crystal & space group & case & theory & remark & substitution energy [eV] \\
\hline
Ca$_{2}$Au$_{3}$Bi & P6/mmm & Sc incorporated on the Ca sublattice (ScCa) (next to 12 Au and 2 Ca), 1 in 12 & DFT (LDA) & doubtful: it includes the strain energy of another functional's geometry & -0.01 \\